First-principles data

Q: What does r2SCAN, for the best-conducting or the mean polarisation give for GaMg2Zn3 (P63/mmc, no. 194)?
A: The energy of the lowest plasmon for the best-conducting or the mean polarisation is 12.83 eV.

Q: What does PBEsol, for the best-conducting or the mean polarisation give for PtY2Zn (Fm-3m, no. 225) (wavelength: 633, thickness: 10)?
A: The energy of the lowest plasmon for the best-conducting or the mean polarisation is 11.98 eV.

Q: What does PBEsol, for the best-conducting or the mean polarisation give for Al3Li12Sn2Zn3 (R3m, no. 160) (wavelength: 800, thickness: 10)?
A: The energy of the lowest plasmon for the best-conducting or the mean polarisation is 1.89 eV.

Task: estimate the r2SCAN, for the best-conducting or the mean polarisation result for Li2PdSn2 (I41/amd, no. 141) (remark: above a zero of ε1 at 2.56 eV that is too damped to count).
Answer: energy of the lowest plasmon for the best-conducting or the mean polarisation 12.64 eV